With r²SCAN+rVV10, we obtain for a shorted capacitor of polar (Pca21) Hf0.5Zr0.5O2 (001) between W(110) electrodes (10 cation planes thick, ordered alloy, bcc W strained to fit the film, abrupt single-domain model, polarization counted from cubic fluorite) (remark: not checked against measurements) an out-of-plane polarization in the film's middle as a share of the bulk's of 105 %. With DFT-HSE06, we obtain for Os on Ga's site in InGaZnO4 (P2/m) (Ga and Zn ordered in rows, charge +2, spin 1/2, about Cs symmetry) a net spin on all the Ga atoms of 0.00 electrons, a net spin on all the In atoms of 0.01 electrons, a net spin on all the O atoms of 0.31 electrons, a net spin on all the Os atoms of 0.68 electrons and a net spin on all the Zn atoms of 0.01 electrons. Calculations on a C atom (bonded to H, N and C; one of 2 alike) of intact adsorbed pyridine on bare NiAl(110) (coverage 1.08 per nm²) with r²SCAN+rVV10 yield a bond length C-H of 1.09 Å, a bond length C-N of 1.34 Å, a bond length C-C of 1.38 Å and a height above the adsorbate-free surface's top heavy atom of 3.0 Å. With RPBE on r²SCAN+rVV10 geometries, we obtain for tetragonal-phase (P4mm) PbTiO3(001) with RuO2-terminated SrRuO3(001) top and bottom contacts shorted together (9 cation planes thick, ending in PbO, cubic perovskite SrRuO3 strained to fit the film, abrupt single-domain model) (remark: not checked against measurements; the film is so thin that its interfaces distort its middle; a band edge may be pinned at the Fermi level) an out-of-plane electric field in the film (negative if it opposes the polarization) of -3.6 MV/cm.